Au substituting for Cu at the Σ5 (310)[001] symmetric tilt grain boundary in fcc Cu, one Au atom per 0.20 nm² of boundary, pulled along its normal at 0 K with the lateral lattice held, 40-site bicrystal 3.6 Å across at its narrowest with boundaries 12 Å apart / DFT-PBEsol (remark: not checked against measurements; too small to tell from the scatter between runs) / gain in theoretical tensile strength over the clean boundary (negative if weakened): 0.6 %